First-principles data

According to r2SCAN+rVV10, the (310) surface of Ba4HfTi3O12 in I4mm (remark: from the mean of two faces 0.7 eV apart; a learned potential puts a cut that couldn't be used 0.15 J/m² lower; the crystal distorts in a learned potential) has a semilocal EA of 3.07 eV and a semi-local DFT ionization potential (IP) of 5.59 eV. According to r2SCAN+U+rVV10, Ca2Ni3O8(100) surface in C2/m (remark: about 3.5 eV more on a face of like energy; a learned potential puts a cut that couldn't be used 0.40 J/m² lower) has a semilocal EA of 1.90 eV and a semi-local DFT ionization potential (IP) of 3.04 eV. According to r2SCAN+rVV10, Hg5Br2(20-1) surface in C2/c has a semilocal EA of 4.61 eV and a semi-local DFT ionization potential (IP) of 5.32 eV. According to r2SCAN+rVV10, Cu2ZnGeTe2S2(100) surface in C2 (remark: about 0.5 eV more on a face of like energy) has a semilocal EA of 4.23 eV and a semi-local DFT ionization potential (IP) of 4.64 eV. According to r2SCAN+rVV10, Li2TiBr6(0001) surface in R-3 has a semilocal EA of 5.61 eV and a semi-local DFT ionization potential (IP) of 7.33 eV. At the r2SCAN+rVV10 level, ZnSO4·H2O(011) surface in C2/c shows a semilocal EA of 2.79 eV and a semi-local DFT ionization potential (IP) of 8.05 eV. According to r2SCAN+rVV10, Sb2Se2S(100) surface in Pnma has a semilocal EA of 4.30 eV and a semi-local DFT ionization potential (IP) of 5.36 eV. At the r2SCAN+rVV10 level, Cs2Zr(BO3)2(0001) surface in R-3m shows a semilocal EA of -0.79 eV and a semi-local DFT ionization potential (IP) of 3.20 eV. At the r2SCAN+rVV10 level, Nd2S3(013) surface in Pnma (remark: about 1.7 eV more on a face of like energy; 4f levels left out) shows a semilocal EA of 4.19 eV and a semi-local DFT ionization potential (IP) of 4.90 eV. At the r2SCAN+rVV10 level, ordered Mg0.2Cd0.8S(210) surface in I-4 shows a semilocal EA of 4.39 eV and a semi-local DFT ionization potential (IP) of 6.37 eV. According to r2SCAN+rVV10, the (0001) surface of Rb2Sn2O3 in R-3m has a semilocal EA of 1.23 eV and a semi-local DFT ionization potential (IP) of 2.54 eV. According to r2SCAN+rVV10, the (100) surface of SrCa3O4 in Pm-3m (remark: from the mean of two faces 0.8 eV apart) has a semilocal EA of 0.15 eV and a semi-local DFT ionization potential (IP) of 4.00 eV. According to r2SCAN+rVV10, Sc2TiO5(110) surface in Cmc2_1 has a semilocal EA of 2.99 eV and a semi-local DFT ionization potential (IP) of 6.72 eV. According to r2SCAN+U+rVV10, NiSn(BO3)2(10-14) surface in R-3 has a semilocal EA of 3.80 eV and a semi-local DFT ionization potential (IP) of 7.78 eV. At the r2SCAN+rVV10 level, CsK2Sc(PO4)2(0001) surface in P-3m1 shows a semilocal EA of 0.67 eV and a semi-local DFT ionization potential (IP) of 5.46 eV. According to r2SCAN+rVV10, YAl3N4(010) surface in Cm has a semilocal EA of 1.08 eV and a semi-local DFT ionization potential (IP) of 4.04 eV.